We ran hybrid DFT (HSE06) on the neutral Sb vacancy (V_Sb) in Hf3Ti7Ga3Sb3 (P-62m, No. 189) (32-atom supercell, referenced to the pure elements) (remark: doubtful: it includes the strain energy of another functional's geometry) and found that its formation energy E_f is 4.29 eV. When a neutral Co-on-Zr antisite in Zr2IrCo (R-3m) (32-atom cell, from the pure elements) is calculated with r2SCAN+rVV10 (remark: doubtful: it includes the strain energy of another functional's geometry), the formation energy E_f is 1.89 eV. When a neutral Ni-on-Pd antisite defect (Ni_Pd) (next to 4 Fe, 6 Ni and 2 Pd) in Fe2Pd3Ni3 (Pmmm, No. 47) (32-atom supercell, referenced to the pure elements) is calculated with PET-OMat-S (machine-learned potential), the formation energy E_f is 0.08 eV. When the neutral Zn vacancy (V_Zn) in MgCdZnSe3 (Cm, No. 8) (36-atom supercell, referenced to the pure elements) is calculated with r2SCAN-L (remark: doubtful: it includes the strain energy of another functional's geometry), the formation energy E_f is 3.72 eV. We ran DFT (LDA) on a neutral P-on-B antisite defect (P_B) (next to 4 P) in B6P3AsSb2 (Cm, No. 8) (36-atom supercell, referenced to the pure elements) (remark: doubtful: it includes the strain energy of another functional's geometry) and found that its formation energy E_f is 2.08 eV. When a neutral Zr vacancy (next to 5 N and 1 O) in Zr5N5O2 (C2/m) (36-atom cell, from the pure elements) is calculated with SevenNet-0 (machine-learned potential), the formation energy E_f is 5.05 eV. We ran DFT (r2SCAN) on a neutral Ni vacancy in σ-Ni2P2O7 (P21/c) (44-atom cell, from the pure elements) (remark: not the ground state) and found that its formation energy E_f is 4.76 eV. We ran DFT (r2SCAN) on a neutral Li interstitial in Si5C3 (P3m1) (32-atom cell, Si-rich) and found that its formation energy E_f is 0.64 eV. When the neutral Hf vacancy (V_Hf) (site 1 of 3) in Hf5CuZn4 (P4/mmm, No. 123) (40-atom supercell, referenced to the pure elements) is calculated with DFT-PBEsol, the formation energy E_f is 1.95 eV. We ran HSE06+D3(BJ) on a neutral Se self-interstitial (Se_i) in Se (P212121, No. 19) (32-atom supercell, referenced to the pure elements) (remark: doubtful: it includes the strain energy of another functional's geometry) and found that its formation energy E_f is 0.08 eV. We ran hybrid DFT (HSE06) on a neutral Sn-on-Ca antisite defect (Sn_Ca) (site 1 of 3) in Ca5Au2Sn (Fmmm, No. 69) (32-atom supercell, referenced to the pure elements) (remark: doubtful: it includes the strain energy of another functional's geometry) and found that its formation energy E_f is 0.04 eV. We ran mBEEF on a neutral Y-on-Al antisite defect (Y_Al) (next to 10 Al) in YRuAl11 (P-1, No. 2) (26-atom supercell, referenced to the pure elements) (remark: doubtful: it includes the strain energy of another functional's geometry) and found that its formation energy E_f is 0.76 eV. When the neutral Se vacancy (V_Se) (site 1 of 3) in HfPt4S4Se6 (C2/m, No. 12) (30-atom supercell, referenced to the pure elements) is calculated with PET-OMAD-S+D3(BJ) (machine-learned potential), the formation energy E_f is 2.27 eV. When the neutral Ca vacancy (V_Ca) in tr6-CaSi2 (24-atom supercell, Si-rich conditions) is calculated with PET-OMAD-S (machine-learned potential), the formation energy E_f is 1.23 eV. When the neutral Sb vacancy (V_Sb) in RaCdSbF (P4/nmm, No. 129) (32-atom supercell, referenced to the pure elements) is calculated with r2SCAN+rVV10 (remark: doubtful), the formation energy E_f is 1.93 eV. We ran r2SCAN+D3(BJ) on a neutral Bi-on-In antisite defect (Bi_In) (site 3 of 3) in BiIn3Sb2Te9 (P1, No. 1) (30-atom supercell, referenced to the pure elements) and found that its formation energy E_f is 0.37 eV. We ran hybrid DFT (HSE06) on the neutral Y vacancy (V_Y) (site 2 of 2) in CaY2HfP4 (P2/m, No. 10) (32-atom supercell, referenced to the pure elements) (remark: doubtful: it includes the strain energy of another functional's geometry) and found that its formation energy E_f is 8.26 eV. We ran optPBE-vdW on a neutral Nb-on-Ga antisite defect (Nb_Ga) in GaNbO4 (I41md, No. 109) (36-atom supercell, referenced to the pure elements) (remark: doubtful: it includes the strain energy of another functional's geometry) and found that its formation energy E_f is -1.48 eV. When a neutral O interstitial in BaSr2Zn (C2/m) (32-atom cell, from the pure elements) is calculated with SevenNet-l3i5 (machine-learned potential), the formation energy E_f is -4.74 eV. When a neutral P vacancy (site 1 of 8) in Ga7AlP8 (Cm) (32-atom cell, from the pure elements) is calculated with DFT-PBEsol, the formation energy E_f is 2.42 eV. When the neutral Sc vacancy (V_Sc) (site 2 of 3) in Sc5Pd4Au (P4/mmm, No. 123) (40-atom supercell, referenced to the pure elements) is calculated with DFT-PBEsol (remark: doubtful), the formation energy E_f is 2.53 eV. We ran hybrid DFT (HSE06) on a neutral Ti vacancy (15-fold site) in Ti3Fe (Cmcm) (24-atom cell, Fe-rich) (remark: doubtful: it includes the strain energy of another functional's geometry) and found that its formation energy E_f is 2.90 eV. We ran r2SCAN+rVV10 on the neutral Ge vacancy (Vac_Ge) in ordered TiVGe0.5Si0.5 (P4mm, No. 99) (24-atom supercell, referenced to the pure elements) (remark: doubtful: it includes the strain energy of another functional's geometry) and found that its formation energy E_f is 4.22 eV. We ran r2SCAN+SOC on a neutral C vacancy (next to 2 Si and 2 W) in WTi2SiC4 (Pm) (32-atom cell, from the pure elements) (remark: doubtful: it includes the strain energy of another functional's geometry) and found that its formation energy E_f is 1.77 eV.